DFT results

Stillinger-Weber (force field) run on Cd₂HgS₄Zn (space group P3m1) finished: bulk modulus = 74 GPa